Within PET-OMat-S (machine-learned potential), Pd<sub>5</sub>Sn [C2/m, #12] is found to have a K<sub>0</sub> of 154 GPa. The neutral O interstitial (O<sub>i</sub>) in In<sub>4</sub>PtSr [P2<sub>1</sub>/m, #11] (24-atom supercell) was studied in OFR2, where its DOS near E<sub>F</sub> (about ±0.4 eV) equals 0.351 states/eV per atom. Within r²SCAN+SOC, Ti on the Sc site (Ti<sub>Sc</sub>) (6-fold site) in Al<sub>2</sub>InSc<sub>5</sub> [I4/mcm, #140] (substituted fraction x = 1/20) (remark: doubtful: it includes the strain energy of another functional's geometry) is found to have a substitutional energy of 0.61 eV. Within SOGGA, the (11-20) face of Al<sub>2</sub>PtSr [R-3m, #166] (10.8 Å thick layer) is found to have a vacuum work function of 3.63 eV. Sc5Ag4Si [P4/mmm] was studied in PBEsol, where its DOS near E<sub>F</sub> (about ±0.4 eV) equals 1.026 states/eV per atom. Bi on the Se site (Bi<sub>Se</sub>) (site 1 of 2) in 3R-NbSe<sub>2</sub> [R3m, #160] (substituted fraction x = 1/32) was studied in HSE06+D3(BJ) (remark: doubtful: the cells may differ in a second way, such as a distortion that only some of them made, so their differences needn't come from the stated change), where its substitutional energy equals 1.11 eV. The (100) face of ClKMoO<sub>5</sub>P [P4/nmm, #129] (12.9 Å thick layer) was studied in HSE06, where its γ<sub>surf</sub> equals 0.39 J m-2. The (110) surface of RuCrP2 [Pmc21] (8.1 Å film) was studied in HSE06, where its calculated energy gap equals 0.00 eV. TaTi<sub>2</sub>Zn<sub>6</sub> [P6/mmm, #191] was studied in HSE06, where its DOS near E<sub>F</sub> (about ±0.4 eV) equals 0.466 states/eV per atom. MnO<sub>4</sub>Sb [P2/c, #13] was studied in PBEsol+DMFT, where its largest local d moment surviving at long times in the paramagnet equals 3.849 μ_B and its max. d-shell μ<sub>inst</sub> equals 3.931 μ_B. Within HSE06, GaH<sub>6</sub>K<sub>2</sub>Na [Fm-3m, #225] (remark: doubtful: the cell and its end members may not have kept one structure) is found to have a formation energy referenced to the Fm-3m phases of K<sub>3</sub>GaH<sub>6</sub> and Na<sub>3</sub>GaH<sub>6</sub> of -68.05 meV atom⁻¹. Cr on the Mo site (Cr<sub>Mo</sub>) in ordered Mo<sub>0.5</sub>W<sub>0.5</sub>STe [P-6m2, #187] (substituted fraction x = 1/4) was studied in rev-vdW-DF2, where its cell parameter a equals 3.327 angstrom, its cell length c equals 13.27 angstrom, its mean distance between the dopant and its 6 nearest neighbours equals 2.631 angstrom and its ΔV<sub>atom</sub>/V<sub>atom</sub> equals -0.768 %. Within PBEsol, the (010) face of Ag<sub>2</sub>CaF<sub>8</sub>Ge [Cmmm, #65] (7.6 Å thick layer) is found to have an ionization potential of 6.30 eV. Within HSE06+D3, a sheet of PbZnSeTe [P3m1] (1 layer) (remark: doubtful) is found to have an ionization potential of 6.16 eV. A neutral Ti vacancy defect (Va<sub>Ti</sub>) in RuTiV<sub>2</sub> [F-43m, #216] (32-atom supercell) was studied in PBEsol, where its DOS near E<sub>F</sub> (about ±0.4 eV) equals 1.180 states/eV per atom. A neutral Mo vacancy defect (Vac<sub>Mo</sub>) in Mo<sub>2</sub>PtRh [P4/mmm, #123] (32-atom host supercell, chemical potentials taken from the elemental phases) was studied in PET-MAD-S 1.6 (machine-learned potential), where its E<sub>form</sub> equals 2.22 eV. Within LDA, AlIn<sub>5</sub>Sb<sub>6</sub> [P31m, #157] (remark: doubtful: it includes the strain energy of another functional's geometry) is found to have a formation enthalpy of -0.08 eV/atom. Within r²SCAN, Hf<sub>2</sub>N<sub>3</sub>V [P-3m1, #164] (remark: doubtful) is found to have a formation enthalpy of -1.61 eV/atom. A neutral Ge vacancy defect (Vac<sub>Ge</sub>) (next to 6 Ni and 3 Ti) in GeNiTi [P31m, #157] (27-atom host supercell, chemical potentials taken from the elemental phases) was studied in PBEsol, where its E<sub>form</sub> equals 2.45 eV. SrPtZn [Pnma] was studied in HSE06, where its DOS near E<sub>F</sub> (about ±0.4 eV) equals 0.276 states/eV per atom. GaIn<sub>5</sub>P<sub>6</sub> [C2, #5] was studied in PBEsol (remark: without LO-TO splitting), where its ω<sub>max</sub>(Γ) equals 348 cm-1. Within r²SCAN+rVV10, Pt on the Ru site (Pt<sub>Ru</sub>) in CoRuTaZn [F-43m, #216] (substituted fraction x = 1/8) is found to have a DOS near E<sub>F</sub> (about ±0.4 eV) of 0.419 states/eV per atom. The (11-20) surface of Cd3HgZnS5 [R3m] (4.1 Å film) was studied in r²SCAN+D3(BJ)-ATM, where its CBM depth below vacuum equals 3.82 eV. Within vdW-DF3-opt1, NiRu<sub>8</sub> [I4/mmm, #139] is found to have a calculated energy gap of 0.00 eV.